crystal	symmetry	case	theory	remark	net spin magnetic moment per cell [Bohr magnetons]
calcium zirconium selenide Ca6ZrSe8	Fm-3m	neutral Se vacancy (5-fold site), 30-atom cell	LDA	doubtful	0.000